Computed values

| Crystal | Theory | Work of separation (WoS) [J/m2] | d_min (film–substrate) [Å] | Contact potential difference (CPD) [eV] |
|---|---|---|---|---|
| orthorhombic NiSb₂(110)/hexagonal Mg(0001) | r2SCAN+rVV10 | 1.75 | 2.61 | 0.898 |